DFT results

ScInAlN3 (space group Cm) / vdW-DF-C09 (remark: doubtful) / hole mass (harmonic mean over directions): 1.257 m_e
Ga3AlN4 (space group Pm), at 4 GPa / DFT (LDA) / hole mass (harmonic mean over directions): 0.616 m_e